[WC] cubic GaB₃N₄ [P4̄3m, no. 215] (remark: doubtful: it includes the strain energy of another functional's geometry): energy of mixing from BN and GaN in the F-43m structure = 331.9 meV/atom
[PBEsol] monoclinic Cu₂ZnGeSeS₂Te [Cm, no. 8]: formation energy = -0.33 eV per atom
[MS-B86bl] orthorhombic Ru₂PtAl₃ [Cmmm, no. 65], at 3 GPa: volume = 13.3 Å³ per atom
[PBEsol] triclinic ScBi₂SbS₆ [P1, no. 1], -1.2% uniaxial strain along [001]: lowest optical phonon at the zone centre (negative if imaginary) = 35.69 cm⁻¹, mean electronic relative permittivity = 11.37, long-wavelength refractive index (mean over directions) = 3.372